## the reaction cyclo[CCHCH(O)CHCHCH]* + O* → cyclo[CCH(O)CHCCHCH]* + OH* on W(110)
RPBE//rev-vdW-DF2 results
remark: not checked against measurements
ΔEr (each adsorbed species calculated separately): 1.52 eV

## a-InGaZnO4 model prepared by cooling at 270 K/ps, O atom (bonded to 2 In and 2 Zn; 3.14 Å from the defect) at an O vacancy holding two H (charge +2; as one H on metal and a hydroxyl; the missing O was bonded to 3 Zn; nearest metals Zn at 1.8 Å, Zn at 2.2 Å, Zn at 2.5 Å, Zn at 3.2 Å and In at 3.7 Å)
r2SCAN meta-GGA results
remark: such values missed their lab check; a learned potential made the glass
¹⁷O NMR quadrupolar coupling parameter C_Q: -2.12 MHz
electric field gradient asymmetry parameter: 0.51

## amorphous SiO2 surface model (OH coverage = 4.1 nm⁻²), band of the Si-O stretch of OH bonded to Si (mixed with the motion of the slab's own bonds; 4 modes per cell) at the reacting site before the step O-H* + SiMe3(NMe2) → O-SiMe2(NMe2)* + CH4, lateral cell size 1.5 nm²
rev-vdW-DF2 results
remark: not checked against measurements; one small patch, and a learned potential made the glass
out-of-plane IR intensity per cell: 250 km/mol

## gas-phase reaction Sc(OEt)3 + H2O → Sc(OH)(OEt)2 + EtOH
PBE0-D3(BJ) results
remark: not checked against measurements
heat of reaction at 298 K (ΔH, negative if exothermic): 10.1 kJ/mol
ΔS(298 K, 1 bar) for the reaction: 24 J/(mol K)